Computed values

According to r2SCAN, the (001) surface of CePd2As2 (I4/mmm) (ending in half a plane of Pd over As) has a μ_loc (topmost Ce atoms) of 0.92 Bohr magnetons.

At the r2SCAN level, dysprosium chromate(V) zircon (101) (terminated by O over CrO and O) (remark: 4f moments left out) shows a μ_loc (topmost Cr atoms) of 0.03 Bohr magnetons.

At the r2SCAN level, the (0001) surface of α-MnAs (P63/mmc) (ending in half a plane of Mn over As) shows a μ_loc (topmost Mn atoms) of 4.00 Bohr magnetons.

According to r2SCAN+rVV10, Zn2GaCr3Te8 (01-12) (R-3m) (terminated by half a plane of Cr2Te4 over Zn) has a μ_loc (topmost Cr atoms) of 3.18 Bohr magnetons.

According to r2SCAN+U, ZnNi4O5 (105) (Immm) (terminated by ZnNi4O5 over ZnNi4O5) has a μ_loc (topmost Ni atoms) of 1.65 Bohr magnetons.

According to r2SCAN, NiPtIrO6 (10-12) (P-31c) (terminated by half a plane of O over 2 O, half a plane of O and PtIr) has a μ_loc (topmost Ir atoms) of 0.46 Bohr magnetons and a μ_loc (topmost Ni atoms) of 1.46 Bohr magnetons.

According to r2SCAN, the (01-12) surface of ZnIrF6 (R-3) (ending in F over 2 F) has a μ_loc (topmost Ir atoms) of 0.49 Bohr magnetons.

According to r2SCAN, Mg2V4O9 (10-1) (C2/c) (terminated by 2 O over O) has a μ_loc (topmost V atoms) of 0.89 Bohr magnetons.

At the r2SCAN level, ScCrN2 (10-11) (R-3m) (terminated by half a plane of Sc over N) shows a μ_loc (topmost Cr atoms) of 2.15 Bohr magnetons.

At the r2SCAN level, K2NiF4-type Sr2CoO4 (001) (terminated by O over Sr) shows a μ_loc (topmost Co atoms) of 1.71 Bohr magnetons.

At the r2SCAN+U level, LiCrSi2O6 pyroxene (010) (P21/c) (terminated by half a plane of Li2O4 over CrSi2O2, O, O, O, O, CrSi2O2 and Li2O4) shows a μ_loc (topmost Cr atoms) of 2.34 Bohr magnetons.

According to r2SCAN, matlockite-type gadolinium oxide chloride (001) (terminated by Cl over Gd) has a μ_loc (topmost Gd atoms) of 6.86 Bohr magnetons.

According to r2SCAN+U, triclinic cobalt(II) metavanadate (110) (terminated by O over half a plane of O, O, V and V2O2) has a μ_loc (topmost Co atoms) of 2.52 Bohr magnetons.

According to r2SCAN+U, BaCo2(PO4)2 (0001) (R-3) (terminated by Co over 3 O) has a μ_loc (topmost Co atoms) of 2.44 Bohr magnetons.

According to r2SCAN, Zr3Cr2Ga6 (001) (Pmmn) (terminated by 2 Ga over 2 Zr, 2 Ga and Zr) has a μ_loc (topmost Cr atoms) of 3.15 Bohr magnetons.

At the r2SCAN level, BaMnAsF (112) (P4/nmm) (terminated by BaAs over Mn2F2) shows a μ_loc (topmost Mn atoms) of 3.89 Bohr magnetons.

At the r2SCAN level, MgRuO4 (010) (P2/c) (terminated by 4 O over 2 Ru) shows a μ_loc (topmost Ru atoms) of 0.51 Bohr magnetons.

According to r2SCAN+rVV10, C14H20CoCuN4O12 (100) (P-1) (terminated by O over H and HO) has a μ_loc (topmost Cu atoms) of 0.64 Bohr magnetons and a μ_loc (topmost Co atoms) of 2.58 Bohr magnetons.

At the r2SCAN+U level, Rh2O3(II)-type diiron trioxide (001) (terminated by half a plane of O over O and Fe) shows a μ_loc (topmost Fe atoms) of 3.73 Bohr magnetons.

According to r2SCAN, the (001) surface of Ni2O(PO4) (I41/amd) (terminated by half a plane of Ni over 2 O) has a μ_loc (topmost Ni atoms) of 1.56 Bohr magnetons.

At the r2SCAN level, LaCoIn5 (100) (P4/mmm) (terminated by half a plane of In over LaCoIn2) shows a μ_loc (topmost Co atoms) of 1.34 Bohr magnetons.

According to r2SCAN+U, Ba2MnB6O12 (10-11) (R-3) (terminated by O over O) has a μ_loc (topmost Mn atoms) of 4.05 Bohr magnetons.

At the r2SCAN level, Gd6BiO12 (14-50) (R-3) (terminated by 2 O over Gd6BiO8) shows a μ_loc (topmost Gd atoms) of 6.77 Bohr magnetons.

According to r2SCAN, the (001) surface of Sr4Cu2Fe3O8Se2 (I4/mmm) (ending in half a plane of Cu over Se) has a μ_loc (topmost Fe atoms) of 3.54 Bohr magnetons.

According to r2SCAN, AgPdF6 (001) (P-1) (terminated by half a plane of Ag over 3 F) has a μ_loc (topmost Ag atoms) of 0.52 Bohr magnetons.

According to r2SCAN, Ti3Ge (110) (I-4) (terminated by Ti over Ti and TiGe) has a μ_loc (topmost Ti atoms) of 0.57 Bohr magnetons.

At the r2SCAN+U level, the (011) surface of Mn3(PO4)2 (P21/c) (ending in half a plane of O over Mn, half a plane of O and P) shows a μ_loc (topmost Mn atoms) of 4.01 Bohr magnetons.

According to r2SCAN, gamma-cupric molybdate (010) (terminated by O over O, Cu, MoO and O) has a μ_loc (topmost Cu atoms) of 0.51 Bohr magnetons.

According to r2SCAN+U, CrMoF6 (01-12) (R-3) (terminated by F over 2 F) has a μ_loc (topmost Cr atoms) of 2.27 Bohr magnetons and a μ_loc (topmost Mo atoms) of 1.66 Bohr magnetons.

At the r2SCAN+U level, iron(III) titanate (11-2) (C2/c) (terminated by O over O) shows a μ_loc (topmost Fe atoms) of 3.73 Bohr magnetons.

According to r2SCAN, FeB-type manganese monoboride (100) (Pnma) (terminated by Mn over B) has a μ_loc (topmost Mn atoms) of 3.20 Bohr magnetons.

According to r2SCAN, vanadium dihydride (100) (I4/mmm) (terminated by VH2 over VH2) has a μ_loc (topmost V atoms) of 1.69 Bohr magnetons.